We ran r2SCAN+rVV10 on In5RbTe8 in No. 119 and found that its theoretical density is 5.28 g/cm^3, its energy above the lowest-energy combination of other phases is 25 meV per atom and its atomization energy per atom is 2.95 eV/atom.
We ran DFT-r2SCAN on WTaCN in No. 25 and found that its theoretical density is 15.29 g/cm^3, its energy above the lowest-energy combination of other phases is 46 meV per atom, its atomization energy per atom is 7.80 eV/atom and its total DOS at the Fermi energy is 0.07 per eV per atom.
When GeTe in No. 166 is calculated with r2SCAN+rVV10, the theoretical density is 5.84 g/cm^3, the energy above the lowest-energy combination of other phases is -39 meV per atom, the atomization energy per atom is 3.35 eV/atom and the total DOS at the Fermi energy is 0.06 per eV per atom. When GeTe (R3m) is measured, the density is 6.14 g/cm³ and the cohesive energy is 589 kJ/mol (heats of formation).
We ran DFT-r2SCAN on CdPt3O4 in Pm-3n and found that its theoretical density is 12.93 g/cm^3, its energy above the lowest-energy combination of other phases is 129 meV per atom, its atomization energy per atom is 4.29 eV/atom and its total DOS at the Fermi energy is 0.16 per eV per atom.
When TlKTe in No. 62 is calculated with r2SCAN+rVV10, the theoretical density is 5.70 g/cm^3, the energy above the lowest-energy combination of other phases is -6 meV per atom and the atomization energy per atom is 2.71 eV/atom.
When CuPrBaS3 in No. 62 is calculated with r2SCAN+rVV10, the theoretical density is 4.97 g/cm^3.
We ran r2SCAN+rVV10 on MgGe3Te4 in No. 221 and found that its theoretical density is 5.98 g/cm^3 and its atomization energy per atom is 3.27 eV/atom.
When TiO2 in C2/m is calculated with DFT-r2SCAN, the theoretical density is 3.40 g/cm^3, the energy above the lowest-energy combination of other phases is 25 meV per atom and the atomization energy per atom is 6.76 eV/atom. When TiO2 (rutile, P42/mnm) is measured, the density is 4.25 g/cm³ and the cohesive energy is 6.5805 eV per atom (0 K).